PBEsol gives Cl on O's site in a stack of monoclinic HfO2(001) between Ti3AlC(001) electrodes (2.2 Å from the electrode's outer plane at interface 1, at a site bonded to 2 Hf + 1 Ti, 7.5×10¹³ per cm²) (remark: one site in one model; the defect moves or rebonds away from this site; another form of the defect shifts it differently; the oxide holds a little charge at the Fermi level; only its sign was checked against measurements) a shift of the electron barrier (positive if the effective work function rises) of -0.01 eV.